Simulation summary

monoclinic HfO2 [P21/c], interstitial Au, net spin 0 μB at charge +1 and 1 μB at charge 0; DD-r2SCAN (remark: one charge is never the lowest (negative U); such barriers missed their lab check, and real ones can be far lower); Marcus barrier for electron capture in charge state +1 0.13 eV
gaseous SiClBr2I⁺, doublet, cation of: dibromochloroiodosilane; ωB97X-D3(BJ); E_ZPE 0.152 eV; lowest harmonic frequency 76 cm⁻¹; maximum harmonic vibrational wavenumber 674 cm⁻¹
amorphous oxide with a metal composition of In:Ga:Zn = 1:3:6, Ga atom (bonded to 4 O; 3.53 Å from the defect) at an O vacancy (charge 0; the missing O was bonded to 1 In, 1 Ga and 2 Zn; nearest metals Ga at 1.7 Å, Zn at 1.7 Å, Zn at 1.9 Å, In at 2.8 Å and Ga at 3.5 Å); DFT-r2SCAN (remark: not checked against measurements; a learned potential made the glass; with the core hole its sign may differ); Ga 1s BE shift (initial state only) vs. mean Ga BE of the defect-free film 0.22 eV; initial-state chemical shift of the Ga 1s XPS binding energy from the same atom's defect-free value -0.06 eV
reaction Ni(iPr-amd)2* → Ni(CH3CH(CH3)NC(CH3)NC(CH3)CH3)(iPr-amd)* + H* on Ni-terminated δ-Ni2Si(100) (axes b < a < c), iPr-amd: N,N'-diisopropylacetamidinate; r2SCAN+rVV10//rev-vdW-DF2 (remark: this method puts whole depositions too far uphill); reaction energy with each species adsorbed separately -0.74 eV
amorphous ternary oxide containing indium and zinc in a mole ratio of 1 to 2, In atom (neighbours O at 2.13, 2.13, 2.14, 2.23, 2.24 and 2.35 Å; nearest metal Zn at 2.98 Å; 3.66 Å from the defect) at interstitial H (charge 0; as H on metal; nearest metals Zn at 1.7 Å, Zn at 1.8 Å, In at 2.8 Å, Zn at 2.9 Å and Zn at 3.3 Å); HSE06 on r2SCAN geometries (remark: a learned potential made the glass; the structure isn't a minimum in HSE06; this method's Ga and In couplings were 30 to 70% too small in two measured radicals; the isotropic part lacks core polarization; this form is never the stable one in HSE06); isotropic part of the ¹¹⁵In hyperfine tensor -74.3 MHz; ¹¹⁵In HFCC (smallest-magnitude principal component) -73.8 MHz; ¹¹⁵In hyperfine coupling tensor principal component (intermediate in magnitude) -74.5 MHz; ¹¹⁵In hyperfine coupling tensor principal component (largest in magnitude) -74.5 MHz
an O vacancy with added H near the interface of amorphous HfO2 on amorphous In2O3, 0.6 Å into the amorphous In2O3 from interface 1; DFT-HSE06 (remark: one site in one model; the passivant doesn't stay bonded at the defect); M_tot (spin) for charge state +1 0.00 Bohr magnetons; nearest-neighbour distance of the H atom (H–O), q = +1 0.981 Å; Q(H) from IAO analysis, charge state +1 0.38 e
hydrogen interstitial defect in amorphous In-Ga-Zn oxide of metal composition In:Ga:Zn = 1:3:2, site-averaged value; HSE06 (relaxed in HSE06) (remark: a learned potential made the glass; not checked against measurements; the RPA puts such levels lower in energy); position of the (+1/-1) defect level below the bottom of the conduction band (hydride centres only in the -1 state) -0.56 eV
appearance of Cl⁺ from gaseous CuFCl under electron impact (co-products: CuF + 2 e⁻); CCSD(T)//ωB97X-D3(BJ) (remark: not checked against measurements); thermochemical threshold at 0 K 15.74 eV
the aqueous reaction H2O2 + GeHF2(GeH3) → H2O + GeHF2(OGeH3), undissociated molecules at 1 mol/L in pure water, no explicit solvent; ωB97M-V/C-PCM//B3LYP-D4 (remark: checked against only a few measurements); ΔG of reaction (25 °C) -367.3 kJ/mol
monoclinic (P21/c) ZrO2 with Se on 6.25% of the anion sites, no external stress, supercell composition Zr32O60Se4; r2SCAN+rVV10; average transverse effective charge Z*_T of Zr 5.35 e; average transverse effective charge Z*_T of O -2.72 e; average transverse effective charge Z*_T of Se -1.97 e
wurtzite ZnO [P6_3mc], Cu(Zn)–N(O), charge 0, spin 1, about C1 symmetry, nucleus: Cu with 1 N at 1.82 Å and 3 O at 1.98 to 2.02 Å, part of the defect and with the most spin; r2SCAN on HSE06 geometries; Voronoi spin population of the atom 0.751 electrons
unsupported 8-cation-layer Hf0.5Zr0.5O2 (011) slab cleaved from the monoclinic P21/c phase, Hf/Zr alternating plane by plane, ε_xx = ε_yy = -3%, unpassivated; r2SCAN+rVV10 (remark: not checked against measurements); cation interlayer distance d_7,8, counted from the higher-vacuum-level face 1.505 Å
aqueous-phase reaction between H2O and SiH(GeH3)2(SiH3) forming Si(OH)(GeH3)2(SiH3) and H2, 1 M undissociated species in pure water, implicit solvent only; LC-ωPBE-D3(BJ)/SMD//B3LYP-D4 (remark: checked against only a few measurements); ΔG of reaction (25 °C) -33.3 kJ/mol
the aqueous cleavage of the Si-O bond of Si(OH)3-OSiH3 (a cluster model of SiO2) by water, 2 further explicit waters, in pure water, an alternative to the lowest path found, associative path; r2SCAN-D4/SMD//B3LYP-D4 (remark: this method missed its lab check); ΔG‡ at 25 °C (maximum rise in G from the reactants or any prior minimum) 80.3 kJ/mol
amorphous In-Ga-Zn oxide (In:Ga:Zn = 2:1:2), In atom (bonded to 6 O at 2.08 to 2.24 Å), defect-free, quenched sample 3; r2SCAN with semicore states (remark: such values missed their lab check, which had only other elements; a learned potential made the glass); ¹¹⁵In quadrupole coupling C_Q (eQV_zz/h) -154 MHz
bare Mo(110) vs. amorphous Si3N4 (4.3 nm⁻² NH2, 4.3 nm⁻² NH), initial uptake of MoCl5 after the inhibitor C6H6 (100 Pa; a full layer wherever it stays), at 10 Pa precursor; transition-state theory on rev-vdW-DF2//r2SCAN+rVV10 (no better than guessing on published processes) (remark: this method missed its lab check on sticking probabilities; first steps on ideal surfaces, not a film's selectivity; one patch of a glass that a learned potential made; the limits are for a further step that takes 1 s or no time; the slab has a lower form; this approach missed its lab check on selectivity; uptake on Mo(110) may be too high; uptake on Si3N4 may be too high); log10 uptake-rate ratio, Mo(110) over Si3N4, at 550 °C (lower bound) 0.2; orders of magnitude by which uptake on Mo(110) is faster than on Si3N4 at 550 °C, upper limit 1.2